DFT results

r²SCAN gives Sb-121 Moessbauer spectrometry of GdMo2SbO9 (C2/c) an isomer shift against InSb (Sb) of -3.78 mm/s, a quadrupole coupling (Sb) of 17.49 mm/s, a field gradient Vzz (Sb) of -39.9 ×10²¹ V/m² and a field gradient's asymmetry (Sb) of 0.04. r²SCAN+rVV10 predicts that Sb-121 Moessbauer spectrometry of FrK2Au3Sb2 (R-3m) has an isomer shift against InSb (Sb) of 0.79 mm/s, a quadrupole coupling (Sb) of -0.83 mm/s, a field gradient Vzz (Sb) of 1.88 ×10²¹ V/m² and a field gradient's asymmetry (Sb) of 0.00.